Crystal & Symmetry & Case & Functional & Remark & Result \\
\hline
Ag2LiCl2Br & P3m1 & +3% biaxial strain in the (0001) plane, other dimensions held & GGA-PBEsol & - & mean electron effective mass 0.29 m_e \\
HfTi2VO8 & Pm & +2.4% uniaxial strain along [100], other dimensions held & HSEsol & - & net magnetic moment 0.08 μB/atom \\
Li4CoCuIn2 & R3m & -0.75% biaxial strain in the (11-20) plane & GGA-PBEsol & - & volume 14.5 Å³/atom \\
IrNi3Si4 & Pm & - & r2SCAN+rVV10 & - & formation energy -0.55 eV/atom \\
V$_{2}$Y$_{2}$O$_{3}$S$_{3}$ & No. 115 & - & GGA-PBEsol & - & density 4.385 g/cm³; mean distance to the nearest neighbour 2.180 Å; lattice constant a 3.679 Å; lattice constant c 11.86 Å; mean distance from the V site to its 5 nearest neighbours 2.079 Å \\
CoPtLu$_{2}$C$_{2}$ & No. 47 & - & GGA-PBE & - & volume 15.3 Å³/atom \\
Al$_{2}$LuYO$_{6}$ & No. 14 & - & GGA-PBEsol & - & volume 11.9 Å³/atom \\
PdNi & P-3m1 & - & PET-OMat-S (machine-learned potential) & - & elastic constant C44 39.53 GPa; Poisson's ratio (Hill average) 0.369; longitudinal speed of sound in a polycrystal 4.860 km/s; transverse speed of sound in a polycrystal 2.216 km/s; elastic Debye temperature 314.1 K \\
GaCuOS & No. 156 & - & GGA-PBE & doubtful & mean Fermi velocity 3.310 10⁵ m/s \\
ordered Cd$_{0.5}$Hg$_{0.5}$S & No. 31 & - & MACE-MPA-0+D3(BJ) (machine-learned potential) & - & lowest optical phonon at the zone centre (negative if imaginary) 19.96 cm⁻¹ \\
Co2Cu & I4/mcm & at 12 GPa & GGA-PBE & - & density of states within about 0.2 eV of the Fermi level 1.079 states/eV per atom; spin polarisation near the Fermi level -70.93 %; largest spin moment on one atom 1.650 μB \\
Zn$_{5}$Ca$_{2}$O$_{7}$ & No. 160 & - & GGA-PBE & - & density 4.442 g/cm³; mean distance to the nearest neighbour 2.023 Å; lattice constant a 3.394 Å; lattice constant c 58.35 Å; mean distance from the Ca site to its 4 nearest neighbours 2.190 Å \\